Calculated properties

- BHOC(CH3)(CHC(CH3)(O)) adsorbate on Rh(111): rev-vdW-DF2 (remark: this method missed its lab check) formation energy (against BH3(g), H2O(g), CH4(g) and H2(g)) 1.53 eV